[PET-OMAD-S (machine-learned potential)] Mg₃ZnGe₄Te₁₂ (Pm): energy of formation = -0.22 eV per atom
[r2SCAN+D4] WZ AlAs, V(Al) (q = 0) center, in the aluminum-rich limit, using a cell of 72 atoms (remark: doubtful: it includes the strain energy of another functional's geometry): defect formation energy = 4.71 eV